zincite (zinc(II) oxide), As atom occupying an O lattice site, charge 0, spin 1/2, about Cs symmetry, nucleus: Zn with 3 O at 1.96 to 1.98 Å and 1 As at 2.35 Å, 2.35 Å from the atom with the most spin
functional: PBEsol on HSE06 geometries
remark: the isotropic part lacks core polarization
isotropic part of the zinc-67 hyperfine coupling: 5.37 MHz
axial component (A∥ − A_iso)/2 of the ⁶⁷Zn hyperfine tensor: 4.64 MHz

diamond cubic Si (space group Fd-3m), Zn on Si's site next to interstitial Cu, charge 0, spin 1/2, about Cs symmetry, nucleus: Zn with 4 Si at 2.27 to 2.55 Å and 1 Cu at 2.32 Å, part of the defect, 2.55 Å from the atom with the most spin
functional: r2SCAN on HSE06 geometries
remark: the isotropic part lacks core polarization
isotropic part of the zinc-67 hyperfine coupling: -3.47 MHz
axial component (A∥ − A_iso)/2 of the ⁶⁷Zn hyperfine tensor: 6.28 MHz

IGZO (InGaZnO4) (space group P2/m, monoclinic), Co atom occupying a Ga lattice site, Ga and Zn ordered in rows, charge +1, spin 3/2, about Cs symmetry, nucleus: Zn with 4 O at 1.97 to 2.01 Å, 3.36 Å from the atom with the most spin, mean of 2 alike
functional: r2SCAN on HSE06 geometries
remark: the ground state is unsure; the isotropic part lacks core polarization
isotropic part of the zinc-67 hyperfine coupling: 1.19 MHz
axial component (A∥ − A_iso)/2 of the ⁶⁷Zn hyperfine tensor: 0.55 MHz